{"formula": "CsCl-type RuAl(110) / NaCl-type TaN(111) (7 atomic planes, Ta-terminated) / CsCl-type RuAl(110) junction", "case": "listed from the bottom up, matched at 8:12:8 surface cells, strained by up to 3%, each crystal's close-packed rows turned from the last one's by 7° then 7°", "xc": "r2SCAN", "remark": "an idealized interface", "net QTAIM charge per unit area of the lower RuAl [e/nm²]": -3.9, "net charge per unit area of the TaN from Bader analysis [e/nm²]": 7.7, "Bader net charge per unit area, upper RuAl [e/nm²]": -3.9}
{"formula": "CsCl-type RuAl(110) / 4 atomic planes of bcc W(110) / CsCl-type RuAl(110) junction", "case": "listed from the bottom up, matched at 2:4:2 surface cells, strained by up to 3.9%, close-packed rows parallel", "xc": "r2SCAN", "remark": "an idealized interface", "net QTAIM charge per unit area of the lower RuAl [e/nm²]": 0.4, "areal Bader charge density of the W [e/nm²]": -0.7, "Bader net charge per unit area, upper RuAl [e/nm²]": 0.4}